Simulation summary

SC16 GaAs in Pa-3, (110) surface, 9.7 Å film
functional: LDA
mean nearest-neighbor separation: 2.419 Å
film thickness (nucleus to nucleus): 9.707 Å
shortest nearest-neighbor distance: 2.370 Å

ZrTiN2 in R-3m, (11-20) surface, 7.8 Å film
functional: PBEsol
mean nearest-neighbor separation: 2.058 Å
film thickness (nucleus to nucleus): 6.107 Å
shortest nearest-neighbor distance: 1.958 Å

HfPtSi(110) surface in F-43m, 4.3 Å thick layer
functional: PBE
mean nearest-neighbor separation: 2.535 Å
film thickness (nucleus to nucleus): 2.151 Å
shortest nearest-neighbor distance: 2.496 Å

FeLaSi(100) surface in P4/nmm, 8.1 Å thick layer
functional: PBEsol
remark: doubtful
mean nearest-neighbor separation: 2.431 Å
film thickness (nucleus to nucleus): 6.558 Å
shortest nearest-neighbor distance: 2.253 Å

C49 HfSi₂(001) surface in Cmcm, 7.3 Å thick layer
functional: PBEsol
mean nearest-neighbor separation: 2.508 Å
film thickness (nucleus to nucleus): 5.690 Å
shortest nearest-neighbor distance: 2.384 Å

IrNiSi₂(010) surface in Pmc2₁, 6.0 Å thick layer
functional: PBE
mean nearest-neighbor separation: 2.300 Å
film thickness (nucleus to nucleus): 4.850 Å
shortest nearest-neighbor distance: 2.298 Å

Cu₅W(10-10) surface in P6₃22, 3.9 Å thick layer
functional: PBE
mean nearest-neighbor separation: 2.474 Å
film thickness (nucleus to nucleus): 4.708 Å
shortest nearest-neighbor distance: 2.417 Å

ordered GaP₀.₅Sb₀.₅(11-20) surface in R3m, 6.2 Å thick layer
functional: PBE
mean nearest-neighbor separation: 2.451 Å
film thickness (nucleus to nucleus): 4.947 Å
shortest nearest-neighbor distance: 2.348 Å

Al₂Ru(110) surface in Fm-3m, 6.1 Å thick layer
functional: LDA
mean nearest-neighbor separation: 2.449 Å
film thickness (nucleus to nucleus): 4.175 Å
shortest nearest-neighbor distance: 2.428 Å

Hg₂S₂SeZn(11-20) surface in P3m1, 8.3 Å thick layer
functional: PBE
mean nearest-neighbor separation: 2.447 Å
film thickness (nucleus to nucleus): 7.120 Å
shortest nearest-neighbor distance: 2.313 Å

Al₆NbTi(010) surface in C2/m, 9.6 Å thick layer
functional: PBE
mean nearest-neighbor separation: 2.705 Å
film thickness (nucleus to nucleus): 7.783 Å
shortest nearest-neighbor distance: 2.665 Å

Si₄TaW(010) surface in Cmmm, 4.0 Å thick layer
functional: PBEsol
mean nearest-neighbor separation: 2.518 Å
film thickness (nucleus to nucleus): 2.477 Å
shortest nearest-neighbor distance: 2.477 Å

MoN₂Ta(10-10) surface in P-3m1, 9.9 Å thick layer
functional: PBEsol
mean nearest-neighbor separation: 2.130 Å
film thickness (nucleus to nucleus): 8.714 Å
shortest nearest-neighbor distance: 2.087 Å

Ga-I(010) surface, 11.5 Å thick layer
functional: PBEsol
mean nearest-neighbor separation: 2.596 Å
film thickness (nucleus to nucleus): 9.523 Å
shortest nearest-neighbor distance: 2.550 Å

ordered CoSi₀.₂₅Ge₀.₇₅(010) surface in Cm, 7.3 Å thick layer
functional: PBEsol
mean nearest-neighbor separation: 2.271 Å
film thickness (nucleus to nucleus): 6.207 Å
shortest nearest-neighbor distance: 2.169 Å

Ge₂N₂O(010) surface in Cmc2₁, 8.7 Å thick layer
functional: PBEsol
mean nearest-neighbor separation: 1.772 Å
film thickness (nucleus to nucleus): 7.295 Å
shortest nearest-neighbor distance: 1.721 Å